First-principles data

When Ru-99 Mossbauer data on CsRbRu$_{2}$S$_{4}$ (Cm, #8) is calculated with r2SCAN+rVV10, the isomer shift against Ru metal (Ru) is -0.28 mm/s, the quadrupole coupling (Ru) is -1.09 mm/s, the field gradient Vzz (Ru) is -14.0 ×10²¹ V/m² and the field gradient's asymmetry (Ru) is 0.02.
When Ru-99 Mossbauer data on ruthenium diselenide (RuSe$_{2}$) (Pnnm, #58) is calculated with r²SCAN, the isomer shift against Ru metal (Ru) is -0.52 mm/s, the quadrupole coupling (Ru) is 0.36 mm/s, the field gradient Vzz (Ru) is 4.62 ×10²¹ V/m² and the field gradient's asymmetry (Ru) is 0.97.
We ran r²SCAN on the 99Ru Mössbauer spectrum of CoRuZnSn (F-43m) and found that its isomer shift against Ru metal (Ru) is -0.59 mm/s, its quadrupole coupling (Ru) is 0.00 mm/s, its field gradient Vzz (Ru) is -0.029 ×10²¹ V/m² and its field gradient's asymmetry (Ru) is 0.00.
We ran r²SCAN on Ru-99 Mossbauer data on RuZn$_{3}$ (Pm$\bar{3}$m, #221) and found that its isomer shift against Ru metal (Ru) is -0.74 mm/s and its quadrupole coupling (Ru) is 0.00 mm/s.
When the 99Ru Mössbauer spectrum of Sc2RuCu2 (I4/mmm) is calculated with r²SCAN, the isomer shift against Ru metal (Ru) is -0.05 mm/s, the quadrupole coupling (Ru) is 0.28 mm/s, the field gradient Vzz (Ru) is 3.58 ×10²¹ V/m² and the field gradient's asymmetry (Ru) is 0.00.
When the 99Ru Mössbauer spectrum of Sc4Ru2CuAl (R-3m) is calculated with r²SCAN, the isomer shift against Ru metal (Ru) is 0.09 mm/s and the quadrupole coupling (Ru) is 0.02 mm/s.
When the 99Ru Mössbauer spectrum of CsRu(PO4)2 (P-3) is calculated with r²SCAN, the isomer shift against Ru metal (Ru) is -0.01 mm/s, the quadrupole coupling (Ru) is -0.09 mm/s, the field gradient Vzz (Ru) is -1.21 ×10²¹ V/m² and the field gradient's asymmetry (Ru) is 0.56.
We ran r²SCAN on Ru-99 Mossbauer data on VMnRu$_{2}$ (P4/mmm, #123) and found that its isomer shift against Ru metal (Ru) is -0.04 mm/s, its quadrupole coupling (Ru) is -0.18 mm/s, its field gradient Vzz (Ru) is -2.31 ×10²¹ V/m² and its field gradient's asymmetry (Ru) is 0.42.
When the 99Ru Mössbauer spectrum of RuRhPt2 (Cm) is calculated with r²SCAN, the isomer shift against Ru metal (Ru) is -0.23 mm/s, the quadrupole coupling (Ru) is 0.17 mm/s, the field gradient Vzz (Ru) is 2.21 ×10²¹ V/m² and the field gradient's asymmetry (Ru) is 0.83.
When the 99Ru Mössbauer spectrum of ZnRuTeO6 (P42nm) is calculated with r²SCAN, the isomer shift against Ru metal (Ru) is -0.26 mm/s, the quadrupole coupling (Ru) is 1.33 mm/s, the field gradient Vzz (Ru) is 17.1 ×10²¹ V/m² and the field gradient's asymmetry (Ru) is 0.06.
We ran r²SCAN on Ru-99 Mossbauer data on CaRh$_{2}$RuO$_{6}$ (R3, #146) and found that its isomer shift against Ru metal (Ru) is -0.30 mm/s, its quadrupole coupling (Ru) is 1.33 mm/s and its field gradient Vzz (Ru) is 17.2 ×10²¹ V/m².
When Ru-99 Mossbauer data on MgNiRuGa (Pmmm, #47) is calculated with r²SCAN, the isomer shift against Ru metal (Ru) is -0.53 mm/s, the quadrupole coupling (Ru) is 0.19 mm/s, the field gradient Vzz (Ru) is 2.49 ×10²¹ V/m² and the field gradient's asymmetry (Ru) is 0.41.